| Compound | Space group | System | Method | Result |
|---|---|---|---|---|
| diamond (carbon) | - | C vacancy neighboring a H interstitial defect, -1 charge state, C_3v configuration | RPBE at r²SCAN's lattice | H-C bond distance at the defect site 1.079 Å |
| 4H-silicon carbide | - | C-on-Si antisite defect neighboring a H interstitial defect, 4H, q = +1, Cs symmetry | RPBE at r²SCAN's lattice | d_min(H–C) at the defect (96-atom host supercell, 1 k-point) 1.097 Å; interatomic distance d_C–C from the defect C, averaged over 3 adjacent C atoms (single-k-point calculation, 96-site supercell) 1.537 Å |
| monoclinic hafnium oxide | #14 | substitutional C on the O site neighboring a H interstitial defect, q = +1, 3-coordinate O site, point group C1 | RPBE at r²SCAN's lattice | H-C bond distance at the defect site 1.089 Å |